First-principles data

Within DFT-r2SCAN, LaRu2Al3 [Cmcm] is found to have an absorptive part of the interband relative permittivity at 3 eV of 8.3 and an absorptive part of the interband relative permittivity at 5 eV of 7.5. cubic TaFeIrZn [F4̄3m, no. 216] was studied in DFT-r2SCAN, where its absorptive part of the interband relative permittivity at 0.5 eV equals 79, its absorptive part of the interband relative permittivity at 0.75 eV equals 48, its absorptive part of the interband relative permittivity at 1 eV equals 32, its absorptive part of the interband relative permittivity at 1.25 eV equals 24, its absorptive part of the interband relative permittivity at 1.5 eV equals 22 and its absorptive part of the interband relative permittivity at 2 eV equals 17.